[DFT-r2SCAN] nickel monoaluminide (Pm-3m), free-standing [100] NW (diameter 0.79 nm), Al6Ni6 per period, 12 atoms in total (remark: magnetic here, unlike the bulk, perhaps spuriously): mean change in bond length on relaxing from the ideal cut = -1.6 %, largest distance between nuclei across the wire = 6.9 Å
[PBE0-D3(BJ)//ωB97X-D3(BJ)] gas-phase dissociation Rh(C5Me5) → Rh + C5Me5 (remark: not checked against measurements; a ground state's spin is unsure; an atom's spin-orbit lowering may be too small): bond dissociation energy at 0 K = 2.83 eV
[harmonic transition-state theory on r2SCAN+rVV10//rev-vdW-DF2] reaction HMe-amd* → Me-amd* + H* on Rh(111), HMe-amd: N,N'-dimethylacetamidine, Me-amd: N,N'-dimethylacetamidinate (remark: the same calculation in rev-vdW-DF2 missed its lab check on barriers; the slab's lower magnetic state isn't used): log10 of the forward rate constant in s⁻¹ (200 °C) = 7.9, log10 of the forward rate constant in s⁻¹ (300 °C) = 9.1, log10 of the forward rate constant in s⁻¹ (400 °C) = 9.9, log10 of the backward rate constant in s⁻¹ (300 °C, per site at unit coverages) = 5.6, log10 of the reaction probability per collision from the gas (300 °C) = 0.0
[RPBE//r2SCAN+rVV10] β-Si3N4(10-10) after adsorption of 1.5 chlorine atoms per nm² on the clean surface, reaction Cl(g) → Cl(surface), lateral cell area of 1.32 nm² (remark: not checked against measurements; a rebuilt layer, which a real surface needn't reach): mean reaction energy (from zero up to this coverage) = -4.28 eV
[optB88-vdW//rev-vdW-DF2] the reaction AlHF* → AlF* + H* on Al-terminated γ-TiAl(110) (remark: this method puts whole depositions too far uphill): reaction energy (each species adsorbed separately) = -0.33 eV
[r2SCAN on PBEsol geometries] TiSi2 (Fddd), randomly placed Ti atoms on Si sites, 11.9 per 100 lattice sites, or 18% of the Si sites (remark: a cell changed shape, which a film might not allow): rough share of the projected density of states at the Fermi level (on Ti) = 91 %, rough share of the projected density of states at the Fermi level (on Si) = 9 %
[a collision-limit estimate on ωB97M-V//PBE0-D3(BJ)] gas-phase reaction AlH2Ph → AlH2 + Ph (remark: not checked against measurements): log10 of an upper bound on the high-pressure rate constant in s⁻¹ (200 °C) = -25.6, log10 of an upper bound on the high-pressure rate constant in s⁻¹ (300 °C) = -18.0, log10 of an upper bound on the high-pressure rate constant in s⁻¹ (400 °C) = -12.6
[ωB97X-D3(BJ)] gaseous ZrCl3(OPh)⁻, doublet, anion of: trichloro(phenoxo)zirconium: zero-point energy = 2.661 eV
[optB88-vdW//rev-vdW-DF2] reaction Sc(CH3)Cp2* → ScCp2* + CH3* on Al/Sc-terminated Al3Sc(111) (remark: this method puts whole depositions too far uphill): reaction energy (each species adsorbed separately) = -0.18 eV
[rev-vdW-DF2] sublimation 1/2 Al2(tBu)2(NEtMe)2Cl2(s) → AlC7ClH17N(g), molecular solid, P-421c, 4 f.u. per primitive cell (remark: this method missed its lab check on differences between like compounds; this functional's sublimation energies depend on the pseudopotentials): static sublimation energy (no vibrations) = 182.0 kJ/mol, sublimation enthalpy at 298 K (estimated as the static energy minus 2RT) = 177.1 kJ/mol
[DFT-r2SCAN] Ta2Se8I (I422), relaxed using the r2SCAN functional (remark: without dispersion, so weakly bound layers or chains may lie too far apart): product ρλ of resistivity and mean free path (constant mean free path, along a) = 3180 ×10⁻¹⁶ Ω m², product ρλ of resistivity and mean free path (constant mean free path, along c) = 41.0 ×10⁻¹⁶ Ω m², product ρλ of resistivity and mean free path (constant mean free path, from the conductivity's mean over directions) = 120 ×10⁻¹⁶ Ω m²
[scalar-relativistic ωB97M-V] isolated system of one neutral hydrogen atom and one neutral titanium atom, lowest state identified, spin-unrestricted SCF (remark: unlike r2SCAN's): net number of unpaired spins (0.45 Å apart) = 1, net number of unpaired spins (0.5 Å apart) = 1, net number of unpaired spins (0.6 Å apart) = 1, net number of unpaired spins (0.9 Å apart) = 1, net number of unpaired spins (1 Å apart) = 1, net number of unpaired spins (1.1 Å apart) = 1
[RPBE//r2SCAN+rVV10] (101)-oriented α-cristobalite SiO2 with 4.9 single surface silanol groups per square nanometer, etch step (*O)Si(OH)3 + H2O(g) + NH3(g) → *OH + NH3(g) + Si(OH)4(g) (H2O breaking the last Si-O back bond, with NH3 as the proton's relay; once the site has reacted with 2 H2O), periodic slab with a lateral area of 1.63 nm² (remark: r2SCAN+rVV10 missed its lab check on barriers): activation barrier (from the adsorbed state) = 1.41 eV, transition-state energy (relative to the separated reactants) = 0.77 eV, reverse barrier (from an intermediate) = 1.19 eV, overall barrier (largest rise from any state to a later one, desorption included) = 1.52 eV
[harmonic transition-state theory on r2SCAN+rVV10//rev-vdW-DF2] AlHCl(ads) → AlH(ads) + Cl(ads) on RhAl(110) with mixed Al/Rh termination (remark: the same calculation in rev-vdW-DF2 missed its lab check on barriers; a bond is so stretched that an adsorbate may be little more than its pieces): log10 of the forward rate constant in s⁻¹ (200 °C) = 2.4, log10 of the forward rate constant in s⁻¹ (300 °C) = 4.2, log10 of the forward rate constant in s⁻¹ (400 °C) = 5.4
[one-shot HSE06 on r2SCAN+rVV10 orbitals and geometries] free-standing Hf0.5Zr0.5O2 slab (parent phase: tetragonal P42/nmc, orientation: (110), cation layers: 6), indices based on a 3.6 × 3.6 × 5.2 Å unit cell, alternating Hf/Zr layers, 1 substitution(s) of 2 F for one O per 26 Å² on each side (remark: not checked against measurements; it may have no barrier to the lower form; only metastable): surface energy (mean of both faces, relative to the crystal and free HF and H2O at 0 K) = 0.3 J/m2, energy relative to the bulk monoclinic (P21/c) phase and free HF and H2O at 0 K = 197.6 meV per cation, energy change from the bare film (per O replaced by 2 F, taking up HF and giving off H2O, negative if favorable) = -2.537 eV, change in ionisation energy from the bare film (from the bulk band edge, mean of both faces) = 0.42 eV
[PBE0-D3(BJ)//ωB97X-D3(BJ)] gaseous BCl2(NMe2), name: dichloro(dimethylamino)borane (remark: not checked against measurements; the ion is at best metastable): anion vertical detachment energy = 0.76 eV